Computed values

Compound; Symmetry; Theory; Result
SrAg₂NiF₆; No. 14; HSE06; calculated Eg (direct) 4.01 eV
YAsTe; Pnma; r2SCAN+rVV10; "density of states effective mass for electrons 0.33 mₑ; conduction-band effective DOS at 300 K 4.9e+18 per cm³; energy offset of the second conduction band from the first 0.00 eV; hole mass 0.37 mₑ; hole density-of-states effective mass 1.4 mₑ; Nv at 300 K 4.3e+19 per cm³"
TiMo; No. 65; r²SCAN; "magnitude of the Mo quadrupole coupling constant 5.32 MHz; highest Mo NQR frequency 1.47 MHz"
Zr3AlGe5; Amm2; r²SCAN; "plasma frequency ωp 2.92 eV; Fermi velocity vF (rms) 5.03 ×10⁵ m/s; ρλ 31.9 ×10⁻¹⁶ Ω m²; minimum plasma frequency 1.65 eV; highest plasma frequency ωp in any direction 3.86 eV; resistivity–mean free path product along the best axis 19.6 ×10⁻¹⁶ Ω m²"
MgCd₂ZnO₄; No. 74; r²SCAN; "density of states effective mass for electrons 0.21 mₑ; conduction-band effective DOS at 300 K 2.4e+18 per cm³; energy offset of the second conduction band from the first 3.61 eV; hole mass 0.98 mₑ; hole density-of-states effective mass 2.8 mₑ; Nv at 300 K 1.2e+20 per cm³"
Y₃InS; No. 63; r2SCAN+rVV10; "S 3p orbital occupancy per atom 4.5; S 3p-band center vs. EF (occupied states) -5.21 eV"
HfTiCoIr; No. 216; r²SCAN; "hafnium site moment -0.05 Bohr magnetons; titanium site moment 0.14 Bohr magnetons; cobalt site moment 1.64 Bohr magnetons; iridium site moment 0.20 Bohr magnetons"
Ge2Br3F; C2/m; r2SCAN+rVV10; "distance between the nearest germanium and fluorine atoms 1.83 Å; distance between the nearest germanium and bromine atoms 2.48 Å"
CsAg(NO3)2; C2/m; r²SCAN; "C11 38.3 GPa; C12 15.4 GPa; C13 15.5 GPa; C22 38.0 GPa; C23 11.9 GPa; C33 46.3 GPa"
Ni₂MnS₆; No. 12; r2SCAN+rVV10; "slope of ln(magnetic moment) vs. ln(volume) 0.21; incompressibility K 29.3 GPa"
Ti₂MoSi; No. 123; r²SCAN; "plasma frequency ωp 3.91 eV; Fermi velocity vF (rms) 4.89 ×10⁵ m/s; ρλ 17.0 ×10⁻¹⁶ Ω m²; minimum plasma frequency 3.50 eV; highest plasma frequency ωp in any direction 4.63 eV; resistivity–mean free path product along the best axis 13.6 ×10⁻¹⁶ Ω m²"
CaIn₂Ga₄; No. 63; r²SCAN; "Ga 4p orbital occupancy per atom 2.3; Ga 4p-band center vs. EF (occupied states) -3.50 eV"